DFT results

[r2SCAN+rVV10] SnSiTe₃ [P3̄1m]: E_form = -0.19 eV atom⁻¹